DFT results

We ran DFT-r2SCAN on SrZr(BO3)2 [R-3] and found that its net magnetic moment μ is 0.00 μ_B/atom.
When Ca3MoO5 [Cc] is calculated with DFT-HSE06, the average volume per atom is 13.1 Å³ per atom.
When CeMnSe3 [Pnma] is calculated with DFT-r2SCAN (remark: the magnetic order is undecided), the net magnetic moment μ is 1.00 μ_B/atom.
We ran r²SCAN+rVV10 on Mn3AlAs3 [Cmcm] and found that its net magnetic moment μ is 0.39 μ_B/atom.
We ran r²SCAN+rVV10 on LaHf3As4 [P63/mmc] and found that its average volume per atom is 21.7 Å³ per atom.
When Al2BiSb [P-4m2] is calculated with r²SCAN+rVV10, the net magnetic moment μ is 0.00 μ_B/atom.
We ran r²SCAN+U on Ni2IrO5 [C2/c] and found that its average volume per atom is 10.3 Å³ per atom.
We ran r²SCAN+rVV10 on mercury diiodide (01-12) [P-3m1] (remark: perhaps lowered by a distortion) and found that its surface energy per unit area is 0.17 J/m2.
When Ta7B2 [Pmmn] is calculated with DFT-r2SCAN, the theoretical density is 15.80 g/cm3, the energy above the lowest-energy combination of other phases is 26 meV/atom and the cohesive energy per atom is 7.95 eV per atom.
When manganous oxide [I-4m2] is calculated with r²SCAN+U, the bulk modulus is 117 GPa. When MnO (rocksalt, Fm-3m) is measured, the bulk modulus is 154 GPa.
When MoSi3 [Pmma] is calculated with DFT-r2SCAN, the average volume per atom is 14.9 Å³ per atom.
When diantimony tritelluride [Pbcn] is calculated with DFT-r2SCAN, the net magnetic moment μ is 0.00 μ_B/atom.
When MgZr2O5 [Pnma] is calculated with r²SCAN+rVV10, the net magnetic moment μ is 0.00 μ_B/atom.
We ran DFT-r2SCAN on SrCaMnTiO6 [Pc] and found that its calculated minimum direct band gap is 2.01 eV.
When BaZn2S3 [Pbcn] is calculated with DFT-r2SCAN, the theoretical density is 4.10 g/cm3, the energy above the lowest-energy combination of other phases is 66 meV/atom and the cohesive energy per atom is 3.71 eV per atom.
When Fe3ScO6 [P21] is calculated with r²SCAN+U, the net magnetic moment μ is 0.00 μ_B/atom.